Crystal & Space group & Functional & Result \\
\hline
Ga$_{2}$Te$_{5}$ & Cmc2$_{1}$, #36 & r2SCAN+rVV10 & m$_{h}$* (DOS) 3.0 m_0; effective DOS N$_{v}$ (T = 300 K) 1.3e+20 per cm³; energy separation ΔE to the next valence band 0.00 eV \\
C$_{22}$H$_{24}$Er$_{2}$O$_{16}$ & P$\bar{1}$, #2 & r2SCAN+rVV10 & m$_{h}$* (DOS) 6.2 m_0; effective DOS N$_{v}$ (T = 300 K) 3.9e+20 per cm³; energy separation ΔE to the next valence band 0.12 eV \\
Ge$_{7}$F$_{16}$ & Cc, #9 & r2SCAN+rVV10 & m$_{h}$* (DOS) 7.3 m_0; effective DOS N$_{v}$ (T = 300 K) 4.9e+20 per cm³; energy separation ΔE to the next valence band 0.05 eV \\
Cs$_{3}$Ca$_{2}$H$_{7}$ & Cmmm, #65 & r2SCAN+rVV10 & m$_{h}$* (DOS) 1.1 m_0; effective DOS N$_{v}$ (T = 300 K) 2.7e+19 per cm³; energy separation ΔE to the next valence band 0.16 eV \\
LuScS2Br2 & Pmm2 & r2SCAN+rVV10 & m$_{h}$* (DOS) 1.2 m_0; effective DOS N$_{v}$ (T = 300 K) 3.3e+19 per cm³; energy separation ΔE to the next valence band 0.00 eV \\
CoVSe$_{3}$ & Ama2, #40 & r2SCAN+rVV10 & m$_{h}$* (DOS) 4.1 m_0; effective DOS N$_{v}$ (T = 300 K) 2.1e+20 per cm³; energy separation to the next valence band of the same spin 0.04 eV \\
ZrTeS$_{4}$ & Pmn2$_{1}$, #31 & r2SCAN+rVV10 & m$_{h}$* (DOS) 1.5 m_0; effective DOS N$_{v}$ (T = 300 K) 4.8e+19 per cm³; energy separation ΔE to the next valence band 0.00 eV \\
RuOF$_{2}$ & Immm, #71 & r2SCAN+rVV10 & m$_{h}$* (DOS) 4.8 m_0; effective DOS N$_{v}$ (T = 300 K) 2.6e+20 per cm³; energy separation to the next valence band of the same spin 0.04 eV \\
AlPSe & C2/m, #12 & r2SCAN+rVV10 & m$_{h}$* (DOS) 1.6 m_0; effective DOS N$_{v}$ (T = 300 K) 5.3e+19 per cm³; energy separation ΔE to the next valence band 1.00 eV \\
CuTaS$_{3}$ & P2$_{1}$/m, #11 & r2SCAN+rVV10 & m$_{h}$* (DOS) 3.2 m_0; effective DOS N$_{v}$ (T = 300 K) 1.4e+20 per cm³; energy separation ΔE to the next valence band 0.02 eV \\
Ba$_{2}$(ClO$_{2}$)$_{4}$·7H$_{2}$O & C2/c, #15 & r2SCAN+rVV10 & m$_{h}$* (DOS) 5.2 m_0; effective DOS N$_{v}$ (T = 300 K) 3e+20 per cm³; energy separation ΔE to the next valence band 0.00 eV \\
C$_{18}$H$_{10}$Cd$_{2}$N$_{4}$O$_{12}$ & C2/m, #12 & r2SCAN+rVV10 & m$_{h}$* (DOS) 7.9 m_0; effective DOS N$_{v}$ (T = 300 K) 5.5e+20 per cm³; energy separation ΔE to the next valence band 0.04 eV \\